DFT results

As measured, RhAs3 (Im-3) has a density of 7.21 g/cm³ (skutterudite, 298 K, X-ray density). With r²SCAN, we obtain for RhAs3 (Im-3) a crystal density of 7.09 g/cm^3, an energy relative to competing phases of -68 meV/atom, an atomisation energy per atom of 4.01 eV atom⁻¹ and an electronic DOS g(E_F) of 0.01 per eV per atom.
In the lab, AgGaGeSe4 (tetragonal, I-42d) shows a density of 5.389 g/cm³ (calculated from X-ray cell). Calculations on AgGaGeSe4 (I-4) with r2SCAN+rVV10 yield a crystal density of 5.29 g/cm^3, an energy relative to competing phases of 8 meV/atom and an atomisation energy per atom of 3.44 eV atom⁻¹.